Computed values

Q: What does r²SCAN, of the electrons alone, at long wavelengths give for La2MgZrO6 (#14)?
A: The refr. index is 2.113 and the linear birefringence is 0.044.

Q: What does r²SCAN, from the Fermi surface give for LaIrB (#64)?
A: The directionally averaged Drude plasma energy is 2.58 eV.

Q: What does r²SCAN give for SrSnSe2 (#166)?
A: The formation energy from the elements is -1.3 eV/atom.

Q: What does HSE06 give for Sr2ThMn2As4 (C2/m)?
A: The theoretical minimum direct band gap is 0.98 eV.

Task: estimate the r²SCAN+rVV10 result for Sr3PbSe (#221).
Answer: magnetic moment 0.0 μ_B/atom

Task: estimate the r²SCAN result for Sr2PtCuAs2 (#187).
Answer: ρ(300 K) for 8 nm × 8 nm wire from r2SCAN 39.2 micro-ohm cm

Task: estimate the r²SCAN result for Li2SeO4·H2O (#4).
Answer: largest squared coupling factor of the thickness-shear mode 8.2 %

Q: What does crystal optics for second-harmonic generation (r²SCAN's bands, shifted to HSE06's gap) give for CaZn(SCN)4 (#5) (wavelength: 1064)?
A: The spatial walk-off in the optimum phase-matching direction for SHG of 1064 nm light is 5.5 degrees, the optical birefringence at 1064 nm is 0.311 and the shortest phase-matching SHG output wavelength is 278 nm.

Q: What does a learned potential, quasi-harmonic to first order, on a structure that the potential relaxed and DFT didn't give for LiFe3PdP12 (R-3)?
A: The αL (directional avg., 300 K, ML potential) is 7.8 ppm/°C, the linear thermal expansivity α averaged over 300–1000 K with a machine-learned force field is 8.8 ppm/°C, the mean Grüneisen constant at 300 K using a machine-learned force field is 1.42, the thermal pressure coefficient αK_T at 300 K (MLIP) is 3.46 MPa/K, the axial thermal expansivity along a at T = 300 K using a machine-learned force field is 8.3 ppm/°C and the MLIP-predicted axial thermal expansion coefficient αb at 300 K is 8.3 ppm/°C.

Task: estimate the r²SCAN result for CsScO2 (#160).
Answer: ε_inf 4.22, wavenumber of the lowest optical phonon at the Γ point 64 cm^-1, ω_max(Γ) with LO–TO splitting 571 cm^-1, mean polar phonon frequency 198 cm^-1 and ionic dielectric constant ε_ion 19.6

Task: estimate the PBE result for barium zinc oxide (#152).
Answer: highest hole effective mass in any crystal direction 5.74 m_e, density of states effective mass of holes mdh 6.83 m_e, energy separation to the next band at the valence band maximum 0.05 eV and closest approach in energy of the top valence band to the next lower band around the VBM 0.00 eV

Task: estimate the r²SCAN+rVV10 result for NdPt2O4 (#88).
Answer: signed spin polarisation of the current (majority +, minority −) 0.0 %, Fermi velocity (RMS average) 2.78 10⁵ m/s, resistivity–mean free path product 22.8 10⁻¹⁶ Ω m², ρ × λ (best axis) 15.7 10⁻¹⁶ Ω m², maximum plasma frequency over all directions 3.66 eV and plasma frequency anisotropy (ωp,max − ωp,min) 3.18 eV